Task: estimate the PBEsol result for Li<sub>3</sub>Al<sub>3</sub>(BO<sub>3</sub>)<sub>4</sub> in I-43d, No. 220 (window: 60 160).
Answer: strongest IR peak position (60–160 cm⁻¹) 129 cm^-1, maximum IR mode intensity (60–160 cm⁻¹) 38 km/mol per formula unit, volume-normalised total infrared band strength in the range 60–160 cm⁻¹ 0.17 km/mol per Å³, IR intensity ratio I<sub>max</sub>(60–160 cm⁻¹)/I<sub>total</sub>(full spectrum) 0.0 % and frequency of the highest optical mode at q = 0 neglecting LO–TO splitting 1389 cm^-1